First-principles data

Task: estimate the DFT (PBEsol) result for orthorhombic Nb3MoSi2 [Fmm2].
Answer: atomic volume 15.5 A^3/atom

Task: estimate the DFT (PBEsol) result for monoclinic In2Si2O7 [P2_1/m] (uniaxial [100] strain of +1.5%) (remark: doubtful).
Answer: hole conductivity effective mass (directional harmonic mean) 3.787 m0

Q: What does HSE06 hybrid DFT give for hexagonal IrGe [P6_3mc]?
A: The electronic density of states near the Fermi level (within about 0.2 eV) is 0.343 states/eV per atom, the mean Fermi speed is 7.843 10⁵ m/s and the total-energy difference E − E_Pnma is 655.3 meV atom⁻¹.

Q: What does GFN1-xTB (tight binding) give for cubic GaP [Pa-3]?
A: The bulk modulus is 64 GPa.
In the lab, GaP (cubic, F-43m) shows a bulk modulus of 89 GPa.